Crystal & Case & Theory & Remark & Result \\
\hline
the gas-phase protolysis ScCp2Cl + HCl → ScCpCl2 + CpH & - & ωB97X-D3(BJ) & - & activation entropy at 298 K and 1 bar (from separated reactants, singlet path) -157.9 J/(mol K); zero-point contribution to the activation enthalpy (from separated reactants, singlet path) -0.5 kJ/mol \\
gas-phase abstraction by atomic O from Cu(iPr-amd), giving Cu(CH3CH(CH2)NC(CH3)NCH(CH3)CH3) and OH & iPr-amd: N,N'-diisopropylacetamidinate & ωB97X-D3(BJ) & - & activation entropy at 298 K and 1 bar (from separated reactants, triplet path) -143.5 J/(mol K); zero-point contribution to the activation enthalpy (from separated reactants, triplet path) -9.4 kJ/mol \\
Ta(CH3O)4(OH) + H2O → Ta(CH3O)3(OH)2 + CH3OH (gas-phase protonolysis) & - & ωB97X-D3(BJ) & - & activation entropy at 298 K and 1 bar (from separated reactants, singlet path) -161.5 J/(mol K); zero-point contribution to the activation enthalpy (from separated reactants, singlet path) -0.3 kJ/mol \\
metathesis reaction MoO(CH3)2Cl2 + Al(CH3)3 → MoO(CH3)3Cl + Al(CH3)2Cl in the gas phase & - & ωB97X-D3(BJ) (ωB97X-V for some structures) & - & activation entropy at 298 K and 1 bar (from separated reactants, singlet path) -205.2 J/(mol K); zero-point contribution to the activation enthalpy (from separated reactants, singlet path) 7.3 kJ/mol \\
the gas-phase oxidative addition Mo(C6H6)(CO)2 + SiH2Cl2 → Mo(SiH2Cl)(C6H6)Cl(CO)2 & - & ωB97X-D3(BJ) & - & activation entropy at 298 K and 1 bar (from separated reactants, singlet path) -190.8 J/(mol K); zero-point contribution to the activation enthalpy (from separated reactants, singlet path) 5.3 kJ/mol \\
the gas-phase protolysis WO(NH2)3Cl + NH3 → WO(NH2)4 + HCl & - & ωB97X-D3(BJ) & - & activation entropy at 298 K and 1 bar (from separated reactants, singlet path) -136.8 J/(mol K); zero-point contribution to the activation enthalpy (from separated reactants, singlet path) -4.3 kJ/mol \\
bimolecular oxidative-addition reaction between Ir(CH2CHCH2)(CO)3(g) and CH3CH2I(g) producing Ir(CH2CHCH2)(C2H5)I(CO)3(g) & - & ωB97X-D3(BJ) & - & activation entropy at 298 K and 1 bar (from separated reactants, singlet path) -168.0 J/(mol K); zero-point contribution to the activation enthalpy (from separated reactants, singlet path) -3.4 kJ/mol \\
bimolecular oxidative-addition reaction between Ru(CO)4(g) and H2S(g) producing RuH(SH)(CO)4(g) & - & ωB97X-D3(BJ) & - & activation entropy at 298 K and 1 bar (from separated reactants, singlet path) -149.2 J/(mol K); zero-point contribution to the activation enthalpy (from separated reactants, singlet path) 1.9 kJ/mol \\
vapor-phase conversion of Ti(CH3)Cl3 and OH into Ti(CH2)Cl3 and H2O by an abstraction mechanism & - & ωB97X-D3(BJ) & - & activation entropy at 298 K and 1 bar (from separated reactants, doublet path) -116.5 J/(mol K); zero-point contribution to the activation enthalpy (from separated reactants, doublet path) -6.4 kJ/mol \\
gas-phase reaction MoCl4(NCMe)2 + H2 → MoHCl3(NCMe)2 + HCl & NCMe: acetonitrile & PBE0-D3(BJ) & not checked against measurements; oxidative addition wasn't searched & activation entropy at 298 K and 1 bar (one step, from separated reactants) -103 J/(mol K) \\
gas-phase protolysis NbH3Cp2 + CH3OH → NbH2(CH3O)Cp2 + H2 & - & ωB97X-D3(BJ) & - & activation entropy at 298 K and 1 bar (from separated reactants, singlet path) -164.4 J/(mol K); zero-point contribution to the activation enthalpy (from separated reactants, singlet path) -4.3 kJ/mol \\
gas-phase reaction CoCp(CO) + Si(OOH)(OSiH3)3 → CoH(OOSi(OSiH3)3)Cp(CO) & second reactant: a molecular model of a hydroperoxide; surface modeled: silica & ωB97X-D3(BJ) & - & activation entropy at 298 K and 1 bar (from separated reactants, triplet path) -209.1 J/(mol K); zero-point contribution to the activation enthalpy (from separated reactants, triplet path) -11.3 kJ/mol \\
AlH(CH3)2 + CH3CH2OH → AlH(CH3CH2O)(CH3) + CH4 (gas-phase protonolysis) & - & ωB97X-D3(BJ) & - & activation entropy at 298 K and 1 bar (from separated reactants, singlet path) -175.5 J/(mol K); zero-point contribution to the activation enthalpy (from separated reactants, singlet path) -1.4 kJ/mol \\
the gas-phase ligand exchange PtCl2(CO)2 + Al(C2H5)3 → Pt(C2H5)Cl(CO)2 + Al(C2H5)2Cl & - & ωB97X-D3(BJ) & - & activation entropy at 298 K and 1 bar (from separated reactants, singlet path) -206.2 J/(mol K); zero-point contribution to the activation enthalpy (from separated reactants, singlet path) 6.4 kJ/mol \\